Calculated properties

OH-covered a-HfO<sub>2</sub> (6.7 per nm²), recoil ejection of H from the surface, one trajectory with 6.176 eV imparted along the outward normal to the topmost atom, H, held to the surface by 1 H-O bond, 1.19 nm² surface cell at 0 K
functional: r²SCAN molecular dynamics
remark: a learned potential made the glass
H rise (t = 1.64 fs): 0.53 Å
H rise (t = 3.75 fs): 1.03 Å
H rise (t = 7.9 fs): 1.55 Å
H rise (t = 17.21 fs): 2.01 Å

β-phase Si<sub>3</sub>N<sub>4</sub>(0001) functionalized with 6.0 OH nm⁻² and 6.0 NH nm⁻², recoil ejection of H from the surface, H coordinated to 1 N of the surface and sitting 0.69 Å below the top atom, one run after a 5.403 eV kick straight out along the normal, lateral cell area 1.50 nm², 0 K
functional: r²SCAN molecular dynamics
H rise (t = 1.77 fs): 0.53 Å
H rise (t = 4.14 fs): 1.04 Å
H rise (t = 8.88 fs): 1.55 Å
H rise (t = 15.84 fs): 2.00 Å
H rise (t = 24.07 fs): 2.56 Å
H rise (t = 31.26 fs): 3.05 Å